First-principles data

Q: What does HSE06+BSE give for CaSeF<sub>6</sub> [C2/m, #12]?
A: The median photon energy hν for optical transitions is 8.520 eV.

Q: What does LDA give for Lu2Te3 [R-3m]?
A: The median photon energy hν for optical transitions is 3.565 eV.